We ran DFT-r2SCAN on an O atom (bonded to 2 In and 2 Zn; 3.46 Å from the defect) at an O vacancy holding one H (charge +1; as H on metal; the missing O was bonded to 2 In and 1 Zn; nearest metals Zn at 1.8 Å, In at 2.0 Å, In at 2.3 Å, In at 3.2 Å and Zn at 3.5 Å) in amorphous In-Zn oxide (In:Zn = 1:2) (remark: not checked against measurements; a learned potential made the glass; without the cell's charged background, about 0.2 eV higher per unit of positive charge; with the core hole its sign may differ) and found that its initial-state oxygen 1s core-electron binding energy minus its mean value in the film without defects is 0.37 eV and its O 1s BE shift (initial state only, same atom, defective minus pristine) is 0.27 eV.
We ran harmonic transition-state theory on rev-vdW-DF2 on dissociation of adsorbed P(CH3)3 into adsorbed P(CH3)2 and CH3 on Al/Cu-terminated η2-CuAl(001) (axis setting b < c < a) (remark: this method missed its lab check on barriers) and found that its log10(k_1/s⁻¹), forward step, T = 200 °C is -4.1, its log10(k_1/s⁻¹), forward step, T = 300 °C is -1.0, its log10(k_1/s⁻¹), forward step, T = 400 °C is 1.2, its base-10 logarithm of the per-site reverse rate constant in s⁻¹ at 300 °C and unit coverages is -7.0 and its log10 of the reaction probability per incident gas molecule at 300 °C is -6.0.